First-principles data

We ran BLYP on the (110) WRu₂Al surface in No. 225 (6.4 Å thick film) and found that its density of states within about 0.2 eV of the Fermi energy is 0.595 states/eV per atom.
When a neutral Ge vacancy in SrRhIrGe2 in I-4m2 (25-atom cell) is calculated with DFT (r2SCAN), the density of states within about 0.4 eV of the Fermi energy is 0.374 states/eV per atom.
We ran BEEF-vdW on the (112̄0) Hf₂GeN surface in No. 194 (8.0 Å thick film) and found that its electron work function is 3.75 eV.
We ran MACE-MPA-0 (machine-learned potential) on Sr₃Lu₄O₉ in No. 146 and found that its G_VRH is 56.64 GPa, its aggregate Young's modulus Y (VRH) is 146.5 GPa, its elastic modulus C11 is 209.9 GPa, its elastic modulus C12 is 93.69 GPa, its elastic modulus C13 is 55.64 GPa and its elastic modulus C33 is 234.1 GPa.
We ran HISS on the (010) double perovskite Sr₂InNbO₆ surface in No. 14 (8.6 Å thick film) and found that its theoretical electronic band gap is 4.67 eV.
When a neutral hafnium vacancy (V_{Hf}) in Hf₂ZrTiO₈ in No. 12 (calculated in a cell of 36 atoms) is calculated with TASK, the total spin moment ms of the cell is 4 μB and the largest single-site spin moment (m_max) is 0.598 μB.
We ran PET-OMat-S (machine-learned potential) on the (10-10) surface of Mg5In in R32 (4.7 Å film) and found that its specific surface energy is 0.68 J/m².
When the (100) MnFe₇ surface in No. 65 (5.6 Å thick film) is calculated with DFT (r2SCAN), the magnetic moment per atom is 3.07 μ_B/atom.
We ran DFT-PBEsol on a neutral tin vacancy (V_{Sn}) (site 2 of 3) in Ba₂MnPt₃Sn₄ in No. 115 (calculated in a cell of 30 atoms) and found that its density of states within about 0.4 eV of the Fermi energy is 0.612 states/eV per atom, its DOS spin polarization near EF is -1.01 %, its total spin moment ms of the cell is 10.35 μB and its largest single-site spin moment (m_max) is 3.659 μB.
When a neutral arsenic-on-ruthenium antisite defect (As_{Ru}) in MnRu₂As in No. 123 (calculated in a cell of 32 atoms) is calculated with DFT (r2SCAN), the density of states within about 0.4 eV of the Fermi energy is 0.535 states/eV per atom, the DOS spin polarization near EF is 54.71 %, the total spin moment ms of the cell is 30.88 μB and the largest single-site spin moment (m_max) is 3.680 μB.
When a neutral boron vacancy (V_{B}) (site 1 of 2) in La₃B₄ in No. 71 (calculated in a cell of 35 atoms) is calculated with DFT (r2SCAN), the mean radial displacement of the defect's first coordination shell (positive outward) is 0.279 Å and the maximum displacement of a host atom from its unrelaxed position is 0.304 Å.
When the neutral scandium self-interstitial (Scᵢ) in ScFeSi in No. 129 (calculated in a cell of 24 atoms) is calculated with DFT-PBEsol, the density of states within about 0.4 eV of the Fermi energy is 0.824 states/eV per atom.
We ran DFT (r2SCAN) on a (001)-oriented film of Pt₂NiCu₃ (≈11-Å-thick layer with the outermost Cu substituted by Ru, indices in the ordered crystal's lattice basis) and found that its magnetic moment per atom is 0.59 μ_B/atom.
When the (100) BaPtZn₃ surface in No. 107 (4.4 Å thick film) is calculated with hybrid DFT (HSE06) (remark: doubtful: the cells may differ in a second way, such as a distortion that only some of them made, so their differences needn't come from the stated change), the electron work function is 2.62 eV.
We ran OFR2 on CaMgIn in No. 62 (remark: doubtful: it includes the strain energy of another functional's geometry) and found that its E_form is -0.37 eV/atom.
We ran r2SCAN+SOC on a neutral germanium-on-tin antisite defect (Ge_{Sn}) in Nb₃Mo₃SnGe in No. 146 (calculated in a cell of 32 atoms) and found that its density of states within about 0.4 eV of the Fermi energy is 0.433 states/eV per atom.
When the (100) Zn₂SnGeAs₄ surface in No. 82 (11.5 Å thick film) is calculated with BEEF-vdW, the electron affinity is 4.71 eV.
We ran BLYP on phosphorus replacing oxygen (P_{O}) (5-fold site) in Ca₅Ir₃O₁₂ in No. 189 (1 out of 24) (remark: doubtful: it includes the strain energy of another functional's geometry) and found that its substitutional energy is 5.42 eV.
We ran HISS on BaAl₂Te₄ in No. 125 and found that its theoretical smallest direct gap is 2.594 eV.
When germanium replacing aluminum (Ge_{Al}) in full-Heusler Co₂FeAl (1 out of 8) is calculated with DFT (r2SCAN), the a-axis lattice constant is 5.663 Å, the mean distance between the dopant and its 8 nearest neighbours is 2.440 Å and the relative change in mean atomic volume is 0.225 %.
When the (110) surface of BaZnIn4 in Cmcm (13.5 Å film) is calculated with hybrid DFT (HSE06), the electron work function is 3.18 eV.
When a neutral fluorine vacancy (V_{F}) (4-fold site) in KLi₂F₃ in No. 139 (calculated in a cell of 54 atoms) is calculated with WC, the total spin moment ms of the cell is 1 μB and the largest single-site spin moment (m_max) is 0.136 μB.
We ran hybrid DFT (HSE06) on Li substituting for Ga in Mg2Cu3Ga in P63/mmc (1 in 6) and found that its density of states within about 0.4 eV of the Fermi energy is 0.245 states/eV per atom.
When iridium replacing iron (Ir_{Fe}) (3-fold site) in Fe₂SnBiO₆ in No. 146 (1 out of 8) is calculated with DFT-PBEsol (remark: not the ground state), the substitutional energy is 1.54 eV.
We ran DFT (r2SCAN) on a neutral Pt vacancy (next to 4 Pd and 8 Pt) in Pt6PdSn in P4/mmm (32-atom cell, from the pure elements) and found that its energy of formation is 1.50 eV.
When a sheet of HfTiSe4 in C2/m (1 layer) is calculated with r2SCAN+rVV10, the theoretical electronic band gap is 0.19 eV.
We ran DFT-PBEsol on bromine replacing selenium (Br_{Se}) (4-fold site) in Chevrel-phase LaMo₆Se₈ (1 out of 16) and found that its density of states within about 0.4 eV of the Fermi energy is 0.305 states/eV per atom.
When Nb2VMoCr8 in P-4m2 is calculated with DFT (r2SCAN), the density of states within about 0.4 eV of the Fermi energy is 1.163 states/eV per atom and the mixing enthalpy with respect to F4̄3m NbVCr₄ and F4̄3m NbMoCr₄ is 0.078 meV per atom.
We ran DFT (r2SCAN) on arsenic replacing phosphorus (As_{P}) (9-fold site) in CrNiP in No. 189 (1 out of 9) and found that its substitutional energy is 0.95 eV.
We ran BEEF-vdW on a neutral Sc vacancy (next to 4 Pt and 12 Zn) in Sc3Pt2Zn9 in C2/m (28-atom cell, from the pure elements) (remark: doubtful: it includes the strain energy of another functional's geometry) and found that its energy of formation is 2.08 eV.
We ran HSE12 on a (001)-oriented film of CaPtH₄ (film thickness ~10 Å, plane indexed on the ordered lattice) and found that its theoretical electronic band gap is 2.74 eV.
When Rh₂Al₂Ge in No. 164 is calculated with DFT (r2SCAN), the a-axis lattice constant is 4.139 Å, the lattice constant c is 5.166 Å, the density ρ is 7.203 g/cm^3, the average nearest-neighbor distance is 2.506 Å and the average distance d_avg from Ge to the 6 nearest atoms is 2.516 Å.